Computed values

Crystal  Space group  Case  Functional  Remark  Result
Ga₄Ge₂SeS  I4̄, No. 82  -  optB88-vdW  -  volume 24.6 Å³/atom
SrLaCuSe₃  P2₁/m, No. 11  -  PET-OMAD-S (machine-learned potential)  -  shear modulus (Hill average) 20.37 GPa; Young's modulus (Hill average) 52.96 GPa; Poisson's ratio (Hill average) 0.300; longitudinal speed of sound in a polycrystal 3.614 km/s; transverse speed of sound in a polycrystal 1.932 km/s; elastic Debye temperature 214.9 K
Ti4Pd  I4/mmm  (101) surface, 9.1 Å film  HSE06  -  density of states within about 0.2 eV of the Fermi level 0.794 states/eV per atom
ZrAg₅(110) slab  P4/mmm, No. 123  6.2 Å film  r2SCAN  -  work function 4.09 eV
TiNbSb  P4/nmm  (100) surface, 8.8 Å film  LDA  -  density of states within about 0.2 eV of the Fermi level 1.002 states/eV per atom
Rb₆AlSb₃  P2₁/m, No. 11  -  r2SCAN  -  lattice constant a 10.70 Å; lattice constant b 6.271 Å; lattice constant c 12.43 Å
CuHfP₂(101) slab  P4/nmm, No. 129  9.9 Å film  HSE06  -  work function 5.05 eV
SrThCl6  R-3  (10-10) surface, 9.8 Å film  SOGGA  doubtful: it includes the strain energy of another functional's geometry  surface energy 0.26 J/m2
HfPd₅In₄(110) slab  P4/mmm, No. 123  9.4 Å film  vdW-DF3-opt1  -  work function 4.57 eV
SrCa₃Cd₄P₆  Cm, No. 8  -  PBEsol  -  hole mass (harmonic mean over directions) 0.316 m_e; energy of mixing from Sr2Cd2P3 and Ca2Cd2P3 in the C2/m structure 0.197 meV/atom
AgNiO₂  -  (100)-cut slab, about 10 Å thick (on the ordered crystal's own axes), with S for the outermost O  HSE06  doubtful  calculated band gap 1.13 eV
AgCuZnSnTe₄  I4̄, No. 82  -  HISS  doubtful  calculated widest gap near the Fermi level 0.866 eV
2H-SrNiO₃  -  -  PBEsol  -  electron effective mass 1.22 m_e
Y₃Au₂Ga  P4/mmm, No. 123  substitutional Sc on the Y site (Sc(Y)) (next to 4 Au and 4 Ga), 1 in 12  HLE17  -  density of states within about 0.4 eV of the Fermi level 0.835 states/eV per atom
KHBr₂  I4/mcm, No. 140  -  SCAN  doubtful: it includes the strain energy of another functional's geometry  formation energy -1.23 eV/atom
Ta2Mo2S7Se  Cm  -  r2SCAN+D3(BJ)  -  calculated band gap 0.00 eV
CsClF₆(112̄0) slab  R3̄, No. 148  7.9 Å film  r2SCAN+SOC  -  ionization potential 8.14 eV
Rh₆Sn₆SbS₅  P1, No. 1  far pair  LDA  doubtful: it includes the strain energy of another functional's geometry  interaction energy of the pair (negative for attraction) -0.159 eV
NaAg₂AsO₄  I4̄2m, No. 121  -  r2SCAN  -  volume 15.0 Å³/atom
Zr₃N₂(100) slab  Immm, No. 71  9.8 Å film  PET-OMAD-S (machine-learned potential)  -  surface energy 2.64 J/m2
W₂Fe₃Si(101̄0) slab  P6₃/mmc, No. 194  4.1 Å film  PBEsol+DMFT  -  largest lasting moment of a d shell in the paramagnet 1.323 μB; largest instantaneous moment of a d shell 2.115 μB; mass enhancement of the quasiparticles 2.135
Sr₃Rh₂Cu  R3̄c, No. 167  neutral Cu-site vacancy (V(Cu)), 24-atom cell  r2SCAN+rVV10  -  density of states within about 0.4 eV of the Fermi level 0.606 states/eV per atom
ZnWF6  R-3  Nb substituting for W, 1 in 4  r2SCAN  doubtful  substitution energy -3.95 eV
Pd₅Cu₇  C2/m, No. 12  -  r2SCAN+D3(BJ)  -  density of states within about 0.4 eV of the Fermi level 0.439 states/eV per atom
Sc3ZnO  P63/m  neutral C interstitial, 30-atom cell  PBEsol  -  density of states within about 0.4 eV of the Fermi level 0.748 states/eV per atom
SrPdZnSn2  P4/nmm  -  OFR2  doubtful: it includes the strain energy of another functional's geometry  formation energy -0.58 eV/atom
MoSSe  R3m  sheet, 4 layers  HSE06+D3  doubtful  electron affinity 3.54 eV
NdAlH₆  R3̄m, No. 166  -  PBEsol  -  volume 8.6 Å³/atom
Ba₅InSi₂  Fmmm, No. 69  substitutional Cd on the In site (Cd(In)), 1 in 4  r2SCAN  -  lattice constant a 12.20 Å; lattice constant b 12.20 Å; lattice constant c 17.46 Å; mean distance from the doped site to its 8 nearest neighbours 3.763 Å; change in volume per atom 0.288 %
Ba3La3AsP2Se3  Cm  -  HSE06  -  formation energy -1.96 eV/atom
Ti₂GeN  R3̄m, No. 166  -  PET-OMat-S (machine-learned potential)  -  bulk modulus 148 GPa
CsTlO₂  R3̄m, No. 166  -  MVS  doubtful  hole mass (harmonic mean over directions) 1.218 m_e